First-principles data

| compound | system | functional | remark | ε(+/0) − E<sub>v</sub> [eV] | E<sub>c</sub> − ε(+/0) [eV] | ε(0/-) − E<sub>v</sub> [eV] | E<sub>c</sub> − ε(0/-) [eV] |
|---|---|---|---|---|---|---|---|
| zinc-blende BAs | N interstitial | r2SCAN with HSE06 band edges | a lower state may be missing | 0.64 | 1.19 | 1.00 | 0.83 |